Calculated properties

## monoclinic NaCuSnS<sub>3</sub> (P2<sub>1</sub>/m, #11)
r²SCAN results
principal component of the electric field gradient at the sodium site: 0.63 ×10²¹ V/m²
asymmetry parameter of the electric field gradient at Na: 0.70
Na NQCC (absolute value): 1.58 MHz
highest Na NQR frequency: 0.850 MHz
principal component of the electric field gradient at the copper site: 2.17 ×10²¹ V/m²
asymmetry parameter of the electric field gradient at Cu: 0.11

## Rb3K2TlBr6 (C2/m)
r²SCAN+rVV10 results
shear modulus G: 7.8 GPa
elastic modulus: 20.4 GPa
Poisson's ratio: 0.30
crystallographic density D<sub>x</sub>: 3.74 g/cm^3
inverse volume compressibility: 17.3 GPa
universal anisotropy index (5G_V/G<sub>R</sub> + K<sub>V</sub>/K<sub>R</sub> − 6): 4.2

## rhombohedral ordered Ba<sub>0.8</sub>Sr<sub>0.2</sub>SnO<sub>3</sub> (R-3m, #166)
r²SCAN results
principal component of the electric field gradient at the strontium site: -1.12 ×10²¹ V/m²
asymmetry parameter of the electric field gradient at Sr: 0.00
Sr NQCC (absolute value): 8.25 MHz
highest Sr NQR frequency: 1.38 MHz

## monoclinic CdNiPuO<sub>6</sub> (C2/c, #15)
r²SCAN+U results
net magnetic moment μ: 0.00 μB per atom

## orthorhombic CsNaPtBi<sub>2</sub> (Cmcm, #63)
r²SCAN+rVV10 results
E<sub>hull</sub>: 30 meV atom⁻¹
atomisation energy per atom: 3.04 eV atom⁻¹
crystallographic density D<sub>x</sub>: 7.77 g/cm^3
ΔH<sub>f</sub> (incl. SOC): -0.379 eV atom⁻¹

## Ca2Rh4GeP3 (P-4m2)
r²SCAN results
elastic constant C<sub>11</sub>: 198 GPa
elastic constant C<sub>12</sub>: 109 GPa
elastic constant C<sub>13</sub>: 120 GPa
elastic constant C<sub>33</sub>: 229 GPa
elastic constant C<sub>44</sub>: 61.6 GPa
elastic constant C<sub>66</sub>: 62.7 GPa

## Ti6NiSn2 (P-62m)
r²SCAN results
elastic constant C<sub>11</sub>: 193 GPa
elastic constant C<sub>12</sub>: 83.8 GPa
elastic constant C<sub>13</sub>: 89.3 GPa
elastic constant C<sub>33</sub>: 152 GPa
elastic constant C<sub>44</sub>: 77.9 GPa

## hexagonal LaCuO<sub>2</sub> (P6<sub>3</sub>/mmc, #194)
r²SCAN results
Cu NQCC (absolute value): 51.0 MHz
highest Cu NQR frequency: 25.5 MHz
principal component of the electric field gradient at the oxygen site: 5.19 ×10²¹ V/m²
asymmetry parameter of the electric field gradient at O: 0.00
O NQCC (absolute value): 3.21 MHz
highest O NQR frequency: 0.964 MHz

## tetragonal Zr<sub>2</sub>TiPd<sub>9</sub> (P4/mmm, #123)
r²SCAN results
maximum ρλ over the transport axes: 87.6 ×10⁻¹⁶ Ω m²
spin polarization of the current: -2 %

## tetragonal CaBi<sub>2</sub>Sb (P4/mmm, #123)
r²SCAN+rVV10 results
D(E<sub>F</sub>): 0.41 per eV per atom

## monoclinic Ir<sub>2</sub>Al<sub>8</sub>Si (C2/m, #12)
r²SCAN results
elastic constant C<sub>11</sub>: 297 GPa
elastic constant C<sub>12</sub>: 86.9 GPa
elastic constant C<sub>13</sub>: 71.1 GPa
elastic constant C<sub>22</sub>: 198 GPa
elastic constant C<sub>23</sub>: 93.4 GPa
elastic constant C<sub>33</sub>: 262 GPa

## tetragonal ordered ZrTiSb<sub>0.5</sub>As<sub>0.5</sub> (I4mm, #107)
r²SCAN results
Zr-4d N(E<sub>F</sub>) per eV per Zr atom: 0.49
Ti-3d N(E<sub>F</sub>) per eV per Ti atom: 0.94
Sb-5s N(E<sub>F</sub>) per eV per Sb atom: 0.004
Sb-5p N(E<sub>F</sub>) per eV per Sb atom: 0.046
As-4s N(E<sub>F</sub>) per eV per As atom: 0.004
As-4p N(E<sub>F</sub>) per eV per As atom: 0.042

## monoclinic Ag<sub>3</sub>GeF<sub>9</sub> (C2/c, #15)
r²SCAN results
average Bader volume of Ag: 17.4 Å³
average Bader volume of Ge: 5.5 Å³
average Bader volume of F: 14.1 Å³

## rhombohedral K<sub>2</sub>TlYF<sub>6</sub> (R3, #146)
HSE results
theoretical smallest valence-to-conduction band separation at the same k-point: 6.29 eV
theoretical fundamental gap including spin–orbit effects: 6.02 eV
theoretical direct band gap with SOC: 6.03 eV

## tetragonal La<sub>8</sub>Sn<sub>5</sub>Bi (I-4, #82)
r²SCAN results
E<sub>form</sub>: -0.96 eV atom⁻¹

## triclinic ZnGa<sub>6</sub>Sn (P-1, #2)
r²SCAN results
plasma frequency ω<sub>p</sub>: 9.41 eV
root-mean-square Fermi velocity: 14.0 ×10⁵ m/s
ρ<sub>0λ</sub> product: 8.13 ×10⁻¹⁶ Ω m²
lowest plasma frequency ω<sub>p</sub>: 8.26 eV
largest intraband plasma frequency: 10.26 eV
ρλ along the most favorable axis: 6.95 ×10⁻¹⁶ Ω m²

## orthorhombic CrTa<sub>2</sub>O<sub>5</sub>N (Pmn2<sub>1</sub>, #31)
r²SCAN+U results
maximum sphere-projected spin moment: 2.45 μ_B
energy of the lowest competing magnetic order relative to the lowest altermagnetic order: -1.4 meV per magnetic atom

## Rb3Ce3PaTe8 (R-3m)
r²SCAN+rVV10 results
shortest Pa–Te distance: 3.12 angstrom
shortest Ce–Te distance: 3.20 angstrom
shortest Rb–Te distance: 3.64 angstrom

## Pd5Te (Cmmm)
r²SCAN results
D(E<sub>F</sub>): 0.61 per eV per atom

## orthorhombic Sc<sub>2</sub>Pd<sub>3</sub>Si<sub>4</sub> (Cmce, #64)
r²SCAN results
theoretical energy band gap: 0.00 eV

## trigonal ordered Rb<sub>0.5</sub>K<sub>0.5</sub>Hg<sub>0.5</sub>Zn<sub>0.5</sub>As (P3m1, #156)
r²SCAN+rVV10 results
N(E<sub>F</sub>) including spin-orbit coupling: 0.013 per eV per atom

## rhombohedral Rb<sub>3</sub>PaU<sub>3</sub>Se<sub>8</sub> (R-3m, #166)
r²SCAN+rVV10 results
magnetic moment at the Pa site: 1.07 μ_B
magnetic moment at the U site: 2.64 μ_B

## monoclinic Li<sub>2</sub>BiInSe<sub>4</sub> (P2/m, #10)
r²SCAN results
number of electrons in occupied 6s states per Bi atom: 2.0
centre of gravity of the occupied Bi 6s states with respect to the top of the valence band: -9.94 eV
number of electrons in occupied 6p states per Bi atom: 2.2
number of electrons in occupied 5s states per In atom: 1.0
centre of gravity of the occupied In 5s states with respect to the top of the valence band: -5.74 eV
number of electrons in occupied 5p states per In atom: 1.6

## triclinic C<sub>9</sub>H<sub>6</sub>N<sub>3</sub>O<sub>7</sub>Tb (P-1, #2)
r²SCAN+rVV10 results
number of electrons in occupied 2p states per N atom: 3.3
centre of gravity of the occupied N 2p states with respect to the top of the valence band: -4.70 eV
number of electrons in occupied 1s states per H atom: 0.5
centre of gravity of the occupied H 1s states with respect to the top of the valence band: -6.75 eV